Simulation summary

* Ag3GeS4 (I-42m), neutral Ge vacancy, 32-atom cell: PBEsol DOS within ~0.4 eV of EF 0.597 states/eV per atom
* Sc2Fe3Ir (R-3m): PBEsol DOS within ~0.4 eV of EF 0.911 states/eV per atom, near-EF spin polarization -12.52 %, highest spin magnetic moment among all atomic sites 1.804 μB
* Ti5Al2C2N (R-3m), Sn_Ti defect (next to 3 C), on 1 of 20 sublattice sites: r2SCAN DOS within ~0.4 eV of EF 0.385 states/eV per atom
* Ba3Hf2MoO9 (P-3m1), V_O (q = 0) defect (next to 1 Hf and 1 Mo), calculated in a cell of 30 atoms: HSE06 DOS within ~0.4 eV of EF 0.059 states/eV per atom, near-EF spin polarization 99.72 %, net spin magnetisation per cell 6 μB, highest spin magnetic moment among all atomic sites 1.716 μB
* Pt2PdSi4 (R-3m), V_Si (q = 0) defect (6-fold site), calculated in a cell of 28 atoms: PBEsol DOS within ~0.4 eV of EF 0.316 states/eV per atom
* Mg6Y2Zr (P6/mmm), H_i (q = 0) defect, calculated in a cell of 27 atoms: HISS DOS within ~0.4 eV of EF 0.592 states/eV per atom
* La3Ru2Sn7 (P2/m): BEEF-vdW DOS within ~0.4 eV of EF 0.669 states/eV per atom
* Cr2MoVO6 (R3), Sb_Cr defect (site 2 of 2), on 1 of 8 sublattice sites: HSE06 (remark: doubtful: it relaxed to a cell whose proportions differ from the given one's by over 8%) DOS within ~0.4 eV of EF 0.000 states/eV per atom, net spin magnetisation per cell 1 μB, highest spin magnetic moment among all atomic sites 2.531 μB
* Ti3NiGe2Si2 (Pm): PBEsol DOS within ~0.4 eV of EF 0.598 states/eV per atom
* RhPdIn2 (P4/mmm), Pd_Rh (q = 0) defect, calculated in a cell of 32 atoms: r2SCAN DOS within ~0.4 eV of EF 0.425 states/eV per atom
* antiperovskite Ni3InN: rev-vdW-DF2 DOS within ~0.4 eV of EF 0.455 states/eV per atom
* Rh5GaS8 (F222): PBEsol DOS within ~0.4 eV of EF 0.409 states/eV per atom
* Ta7Mo (P2/m), neutral Ta-on-Mo antisite, 32-atom cell: HSE06 DOS within ~0.4 eV of EF 0.970 states/eV per atom
* MnAl12 (Im-3), Cr substituting for Al, 1 in 24: SCAN (remark: doubtful: the run may have ended in a false, metastable or unconverged electronic or spin state) DOS within ~0.4 eV of EF 0.371 states/eV per atom, near-EF spin polarization -12.82 %, net spin magnetisation per cell 6.074 μB
* ScAl2Si (I-4m2): OFR2 DOS within ~0.4 eV of EF 0.362 states/eV per atom
* anticotunnite dimagnesium silicide, Pb_Mg defect (12-fold site), on 1 of 16 sublattice sites: LDA DOS within ~0.4 eV of EF 0.243 states/eV per atom
* TiW2NbSe8 (P-6m2), Sb substituting for W, 1 in 8: GFN1-xTB (tight binding) (remark: doubtful: the cells may differ in a second way, such as a distortion that only some of them made, so their differences needn't come from the stated change) DOS within ~0.4 eV of EF 0.662 states/eV per atom
* W2V2S7Se (P1): r²SCAN+D3(BJ) DOS within ~0.4 eV of EF 0.196 states/eV per atom, near-EF spin polarization -51.86 %, highest spin magnetic moment among all atomic sites 0.941 μB
* TiNbV4 (F-43m), neutral vanadium antisite on the Nb site, calculated in a cell of 24 atoms: vdW-DF3-opt1 DOS within ~0.4 eV of EF 1.676 states/eV per atom
* Sr5Ge2Si (I4/mcm), Pb_Si defect, on 1 of 4 sublattice sites: r²SCAN+SOC DOS within ~0.4 eV of EF 0.428 states/eV per atom
* Ti4RhCo (P4/mmm), neutral Co-on-Ti antisite (next to 4 Co, 1 Rh and 9 Ti), 24-atom cell: LDA DOS within ~0.4 eV of EF 1.027 states/eV per atom, highest spin magnetic moment among all atomic sites 0.000 μB
* VCo2 (C2/m): PBEsol DOS within ~0.4 eV of EF 1.388 states/eV per atom, near-EF spin polarization -28.61 %, highest spin magnetic moment among all atomic sites 0.759 μB
* YAuBi2 (P4/mmm), V_Y (q = 0) defect, calculated in a cell of 32 atoms: r2SCAN DOS within ~0.4 eV of EF 0.472 states/eV per atom
* CaNbSi2O7 (C2), V_O (q = 0) defect (site 1 of 4), calculated in a cell of 33 atoms: r²SCAN+SOC DOS within ~0.4 eV of EF 0.546 states/eV per atom
* Y4InSnC2 (P-6m2), Sn_i (q = 0) defect, calculated in a cell of 32 atoms: r²SCAN+rVV10+SOC DOS within ~0.4 eV of EF 0.351 states/eV per atom
* SrCaAuAl (Amm2): LDA DOS within ~0.4 eV of EF 0.770 states/eV per atom
* Pt3Cu4 (R3): SOGGA DOS within ~0.4 eV of EF 0.723 states/eV per atom
* TiTaCr4 (F-43m): BEEF-vdW DOS within ~0.4 eV of EF 0.819 states/eV per atom
* Ti4MoRh11 (Amm2), near configuration: HSE06 DOS within ~0.4 eV of EF 0.546 states/eV per atom
* La3NiAl5 (P-62m), Sn substituting for Al (6-fold site), 6.67% Sn: HSE06 DOS within ~0.4 eV of EF 0.412 states/eV per atom
* Ti4CrGa3 (I4/mmm), vanadium-on-Ti substitution, on 1 of 16 sublattice sites: MS-PBEl DOS within ~0.4 eV of EF 0.682 states/eV per atom
* La2Ir4Sn3Ge (P-4m2), V_Sn (q = 0) defect (4-fold site), calculated in a cell of 30 atoms: PBEsol DOS within ~0.4 eV of EF 0.553 states/eV per atom